Within PBEsol (partly with r²SCAN force constants) + T-matrix and Boltzmann transport, Na on C's site in 4H-SiC [P63mc] (4H polytype, hexagonal (h) C site, charge +3, Na relaxed off the site, like an interstitial beside a vacancy, no free-carrier scattering, 1e20 defects/cm³) (remark: the same calculation in r2SCAN missed its lab check on dopants that give free carriers; the defect's scattering is probably a little low; from a small supercell, whose images affect the defect strongly; rough, as a distortion around the defect is nearly unstable) is found to have an average phonon-defect scattering rate at 2 THz of 4.0 ns⁻¹, an average phonon-defect scattering rate at 3 THz of 370 ns⁻¹, an average phonon-defect scattering rate at 4 THz of 180 ns⁻¹, an average phonon-defect scattering rate at 6 THz of 56 ns⁻¹, an average phonon-defect scattering rate at 8 THz of 160 ns⁻¹ and an average phonon-defect scattering rate at 12 THz of 160 ns⁻¹.